Simulation summary

| Compound | Case | Functional | Remark | Result |
|---|---|---|---|---|
| shorted MIM capacitor with a monoclinic (P21/c) Hf0.5Zr0.5O2(001) dielectric and Ir(110) electrodes | 8 cation planes thick, ordered alloy, clamped to the polar phase's lattice, twofold axis a along the polar phase's long axis, fcc Ir strained to fit the film, abrupt single-domain model | r2SCAN+rVV10 | the same calculation in HSE06 missed its lab check | (φ_n,top + φ_n,bottom)/2 2.08 eV; Φ_Bp (mean of top and bottom interfaces) 2.29 eV |
| wurtzite-structured Ga0.67Sc0.33N(0001) thin film with hafnium (0001) top and bottom electrodes shorted together | 8 cation planes across the film, ordered cation sublattice with zigzag chains of the minority species, film's in-plane lattice imposed on hcp Hf, no domain walls | LDA on r2SCAN+rVV10 geometries | the same calculation in HSE06 missed its lab check; an interface reacted; rough, as the potential in the film isn't linear | n-type Schottky barrier with polarisation pointing away from the interface 0.73 eV; conduction-band offset from the electrode Fermi level (P toward the interface) 1.09 eV; hole barrier height for polarization directed away from the interface 2.30 eV; Schottky barrier for holes Φ_Bp (P toward the contact) 1.94 eV |
| shorted metal-ferroelectric-metal structure of Pca2_1 Hf0.5Zr0.5O2(001) with O-terminated RuO2(100) as top and bottom electrodes | 8 cation planes thick, ordered alloy, rutile RuO2 strained to fit the film, abrupt single-domain model, polarization counted from cubic fluorite, with 1/2 O removed and 1/2 F added for each outermost cation at its top interface, polarized away from the top interface | PBEsol on r2SCAN+rVV10 geometries | the same calculation in HSE06 missed its lab check; sensitive to spin | n-type Schottky barrier with polarisation pointing away from the interface 2.69 eV; conduction-band offset from the electrode Fermi level (P toward the interface) 1.66 eV; hole barrier height for polarization directed away from the interface 1.33 eV; Schottky barrier for holes Φ_Bp (P toward the contact) 2.36 eV |
| shorted metal-ferroelectric-metal structure of Pca2_1 ZrO2(001) with Ta-terminated TaC(111) as top and bottom electrodes | 8 cation layers thick, TaC (NaCl structure) strained to the film's in-plane lattice, single-domain state, abrupt interfaces, polarization zero at cubic fluorite | LDA on r2SCAN+rVV10 geometries | the same calculation in HSE06 missed its lab check | n-type Schottky barrier with polarisation pointing away from the interface 0.65 eV |